Simulation summary

Ag3Au3Sn2 [P-6m2] | MACE-MPA-0 (machine-learned potential) (remark: without LO-TO splitting) | highest zone-center phonon: 126 cm-1